Computed values

PET-OMAD-S+D3(BJ) (machine-learned potential) gives AgIn5Se8 (space group P-42m) a bulk modulus of 38 GPa.
PBEsol predicts that MnRhTe (space group F-43m) has a bulk modulus of 128 GPa.
r2SCAN predicts that Ag$_7$In$_2$Sn intermetallic (space group Cm) has a bulk modulus of 85 GPa.
SevenNet-l3i5 (machine-learned potential) predicts that magnesium silver germanide (Mg$_4$Ag$_3$Ge) (space group R$\bar{3}$m) has a bulk modulus of 64 GPa.
PET-OMAD-S (machine-learned potential) gives Mg$_2$Ir$_2$Li$_3$Zn intermetallic (space group C222) a bulk modulus of 86 GPa.
MACE-MPA-0 (machine-learned potential) gives Ca$_4$AsP$_7$ (space group Cm) a bulk modulus of 47 GPa.
PET-OMAD-S+D3(BJ) (machine-learned potential) predicts that Mg$_2$Cd$_2$SeTe$_3$ (space group Amm2) has a bulk modulus of 44 GPa.
PET-OMat-S (machine-learned potential) predicts that titanium carbide (Ti$_6$C$_5$) (space group C2/m) has a bulk modulus of 202 GPa.